Simulation summary

## wurtzite GaN in P63mc, B on Ga's site next to interstitial H, charge +1, Cs symmetry
RPBE at r2SCAN's lattice results
d(H–N) at the defect: 1.017 Å
H···N distance from the defect H atom to the nearest acceptor it points toward: 2.352 Å
average distance between the defect B atom and 3 neighboring N atoms: 1.522 Å